CaCuSi in Imm2; r²SCAN (remark: metallic, and in good metals electrons carry most of the heat); bulk over shear modulus 1.49; longitudinal sound speed 5.92 km/s; transverse sound speed 3.53 km/s; mean sound speed 3.90 km/s; Debye temperature 442 K; minimum lattice thermal conductivity 1.0 W/(m K)
TiNi4Zn in F-43m; r²SCAN (remark: metallic, and in good metals electrons carry most of the heat); bulk over shear modulus 2.23; longitudinal sound speed 6.19 km/s; transverse sound speed 3.28 km/s; mean sound speed 3.66 km/s; Debye temperature 479 K; minimum lattice thermal conductivity 1.4 W/(m K)
Pt3Cu4Au in I4/mmm; r²SCAN (remark: metallic, and in good metals electrons carry most of the heat); bulk over shear modulus 3.33; longitudinal sound speed 4.22 km/s; transverse sound speed 1.95 km/s; mean sound speed 2.20 km/s; Debye temperature 274 K; minimum lattice thermal conductivity 0.79 W/(m K)
Ho2Ru3Ge5 in Ibam; r²SCAN (remark: metallic, and in good metals electrons carry most of the heat); bulk over shear modulus 1.97; longitudinal sound speed 5.16 km/s; transverse sound speed 2.84 km/s; mean sound speed 3.16 km/s; Debye temperature 364 K; minimum lattice thermal conductivity 0.90 W/(m K)
NiTa2F12 in P-1; r²SCAN+U+rVV10; bulk over shear modulus 1.35; longitudinal sound speed 3.06 km/s; transverse sound speed 1.87 km/s; mean sound speed 2.07 km/s; Debye temperature 262 K; minimum lattice thermal conductivity 0.69 W/(m K)
Ti2CoNiPt2Zn2 in P-4m2; r²SCAN (remark: metallic, and in good metals electrons carry most of the heat); bulk over shear modulus 3.58; longitudinal sound speed 4.81 km/s; transverse sound speed 2.17 km/s; mean sound speed 2.45 km/s; Debye temperature 304 K; minimum lattice thermal conductivity 0.89 W/(m K)
SmSnF7 in P21/c; r²SCAN; bulk over shear modulus 1.48; longitudinal sound speed 4.38 km/s; transverse sound speed 2.61 km/s; mean sound speed 2.89 km/s; Debye temperature 347 K; minimum lattice thermal conductivity 0.87 W/(m K)
Ca2Fe3Sb(PO4)6 in R3; r²SCAN+U; bulk over shear modulus 1.93; longitudinal sound speed 7.38 km/s; transverse sound speed 4.09 km/s; mean sound speed 4.56 km/s; Debye temperature 578 K; minimum lattice thermal conductivity 1.6 W/(m K)